orthorhombic Si (P222_1)
functional: r2SCAN meta-GGA
minimum Si–Si interatomic distance: 2.32 angstrom

monoclinic Pt3Si (P2_1/m)
functional: r2SCAN meta-GGA
first-neighbor distance r(Pt–Si): 2.43 angstrom

La2AuSi2 (C2/m)
functional: r2SCAN meta-GGA
minimum Si–Si interatomic distance: 2.36 angstrom
first-neighbor distance r(Au–Si): 2.51 angstrom
first-neighbor distance r(La–Si): 3.13 angstrom
first-neighbor distance r(La–Au): 3.21 angstrom

rhombohedral Al7Au2La3 (R-3m)
functional: r2SCAN meta-GGA
first-neighbor distance r(Au–Al): 2.66 angstrom
minimum Al–Al interatomic distance: 2.78 angstrom
first-neighbor distance r(La–Au): 3.30 angstrom
first-neighbor distance r(La–Al): 3.32 angstrom

Fr2TlMo3F12 (R-3m)
functional: r2SCAN+U
first-neighbor distance r(Mo–F): 2.03 angstrom
first-neighbor distance r(Tl–F): 2.80 angstrom
first-neighbor distance r(Fr–F): 3.00 angstrom

triclinic C12H4F4I2N2 (P-1)
functional: r2SCAN+rVV10
first-neighbor distance r(C–H): 1.08 angstrom
first-neighbor distance r(C–N): 1.16 angstrom
first-neighbor distance r(C–F): 1.33 angstrom
minimum C–C interatomic distance: 1.39 angstrom
first-neighbor distance r(C–I): 2.08 angstrom

rhombohedral Sc3BiK4O8 (R-3m)
functional: r2SCAN meta-GGA
first-neighbor distance r(Sc–O): 2.16 angstrom
first-neighbor distance r(Bi–O): 2.35 angstrom
first-neighbor distance r(K–O): 2.63 angstrom

LiCrAs2O7 (C2)
functional: r2SCAN+U
first-neighbor distance r(As–O): 1.65 angstrom
first-neighbor distance r(Cr–O): 1.95 angstrom
first-neighbor distance r(Li–O): 2.03 angstrom